Formula & Symmetry & Case & Functional & Remark & Result \\
\hline
SnHfF$_6$ & Fm-3m, cubic & - & PET-MAD-S 1.6 (machine-learned potential) & - & mean atomic volume 21.6 Å³/atom \\
In$_8$Bi$_7$P & F-43m, cubic & - & r2SCAN meta-GGA & - & mean atomic volume 36.8 Å³/atom \\
ordered Hg$_{0.25}$Zn$_{0.75}$Se & P-43m, cubic & with the lattice vectors of HgZn$_3$S$_4$ & DFT-LDA & - & birefringence Δn (n$_e$ − n$_o$) 0.000; lowest optical-branch frequency at the BZ center (negative for an imaginary mode) -28.96 cm-1 \\
InSiTe$_3$ & P-31m, trigonal & +2.4% isotropic strain within the (0001) plane & HSE06+D3 & without LO-TO splitting & highest-frequency Γ mode without LO–TO splitting 499 cm-1 \\
SrCa$_5$O$_6$ & C2/m, monoclinic & - & DFT (PBEsol) & - & Debye temperature from elastic constants 607.6 K \\
CaCoCu2 & R3m & - & HSE06 hybrid DFT & - & net magnetization 0.46 Bohr magnetons per atom \\
CuAuCdSiTe$_4$ & I-4, tetragonal & - & HSE06 hybrid DFT & - & formation energy -0.26 eV atom⁻¹ \\
Cu$_3$Ir & I4/mmm, tetragonal & - & optB88-vdW & - & formation energy 0.13 eV atom⁻¹ \\
Lu$_2$SbTe & P4/mmm, tetragonal & - & DFT (PBEsol) & - & bulk modulus K 72 GPa \\
Co2PtNiAlSi & I212121 & - & DFT (PBEsol) & - & lowest optical-branch frequency at the BZ center (negative for an imaginary mode) 87.98 cm-1 \\
Hf$_2$TaNbC$_4$ & P2/m, monoclinic & - & r2SCAN meta-GGA & - & λ 0.615; electron mean free path λ (300 K) 5.474 nm \\
Sn$_3$Si$_2$Ge & Imm2, orthorhombic & -1% isotropic strain within the (001) plane & DFT (PBEsol) & - & mean atomic volume 27.0 Å³/atom \\